Compound & System & Theory & Mean bond length from Ce to the ligand's alcohol O [Å] & Mean bond length from Ce to the ligand's carboxyl O [Å] & Mean bond length from Ce to hydroxide [Å] & Mean bond length from Ce to water [Å] & Number of hydrogen bonds donated to the outer waters & Number of hydrogen bonds accepted from the outer waters \\
\hline
aqueous-phase [Ce(C$_{6}$H$_{5}$O$_{7}$)(OH)(H$_{2}$O)$_{4}$] & square antiprismatic, singlet, ligand bound by 1 alcohol O and 2 carboxyl O, protonated at carboxyl O; ligand, in any protonation state: citrate & B3LYP-D4/C-PCM with 12 explicit outer waters & 2.179 & 2.400 & 2.212 & 2.542 & 7 & 8 \\